{"formula": "Hf2NbTi2C5", "sg": "R-3m", "case": "neutral Ti-on-Nb antisite, 40-atom cell", "xc": "r2SCAN", "density of states within about 0.4 eV of the Fermi level [states/eV per atom]": 0.191}
{"formula": "Zr4PdAg", "sg": "P4/mmm", "xc": "r2SCAN", "density of states within about 0.2 eV of the Fermi level [states/eV per atom]": 0.494}
{"formula": "Rh6CaAs4", "sg": "P-6m2", "case": "Zn-for-As substitution (9-fold site), 1 in 12", "xc": "HSE03", "density of states within about 0.4 eV of the Fermi level [states/eV per atom]": 0.382}
{"formula": "W3NbS8", "sg": "Pm", "xc": "TM", "density of states within about 0.4 eV of the Fermi level [states/eV per atom]": 0.266}
{"formula": "ordered HfPtS1.5Se2.5", "sg": "Cm", "case": "free-standing 2D crystal, 2 layers", "xc": "MGGAC", "remark": "doubtful", "electron affinity [eV]": 5.1}
{"formula": "ScGeO", "case": "(100) film, about 7 Å thick (on the ordered crystal's own axes), with La for the outermost Sc", "xc": "HISS", "remark": "doubtful", "work function [eV]": 2.3}
{"formula": "Na2LiNb3Rh3In3", "sg": "Imm2", "xc": "BLYP", "remark": "doubtful: it includes the strain energy of another functional's geometry", "energy of formation [eV/atom]": -0.1}
{"formula": "AuAgTa16", "sg": "C2/m", "xc": "HSE06", "remark": "doubtful: it includes the strain energy of another functional's geometry", "energy of formation [eV/atom]": 0.0}
{"formula": "ScMg15", "sg": "P-6m2", "case": "neutral Mg-site vacancy (site 5 of 5), 48-atom cell, Sc-rich", "xc": "HSE06", "remark": "doubtful: it includes the strain energy of another functional's geometry", "defect formation energy [eV]": 1.0}
{"formula": "SrCaTi2O6", "sg": "I-42m", "case": "neutral Sr-on-Ca antisite, 40-atom cell, from the pure elements", "xc": "PBEsol", "defect formation energy [eV]": -0.1}
{"formula": "Cd2HgSe2Te", "sg": "P3m1", "xc": "r²SCAN+D3(BJ)", "energy of formation [eV/atom]": -0.5}
{"formula": "SnPtGe", "sg": "F-43m", "case": "(110) surface, 4.4 Å film", "xc": "WC", "work function [eV]": 4.5}
{"formula": "La2RuN3", "sg": "Immm", "xc": "PBEsol", "density of states within about 0.4 eV of the Fermi level [states/eV per atom]": 0.665}
{"formula": "MnScLi2S4", "sg": "P2/m", "case": "neutral Cu at an interstitial site, 32-atom cell", "xc": "AM05", "density of states within about 0.4 eV of the Fermi level [states/eV per atom]": 0.223, "spin polarisation near the Fermi level [%]": 83.68, "net spin moment of the cell [μB]": 16.97, "largest spin moment on one atom [μB]": 3.916}
{"formula": "Ta2ZrN4", "sg": "Cmcm", "case": "As-for-N substitution (next to 4 Ta), 6.25% As", "xc": "r²SCAN+D3(BJ)", "remark": "doubtful: the cells may differ in a second way, such as a distortion that only some of them made, so their differences needn't come from the stated change", "density of states within about 0.4 eV of the Fermi level [states/eV per atom]": 0.215}
{"formula": "NbTiCAs", "sg": "P-3m1", "case": "N-for-C substitution (next to 6 Nb), 1 in 8", "xc": "HSE06", "density of states within about 0.4 eV of the Fermi level [states/eV per atom]": 0.229}